Computed values

r2SCAN gives La$_{2}$InTe (Cmcm, orthorhombic) a bulk modulus of 53 GPa.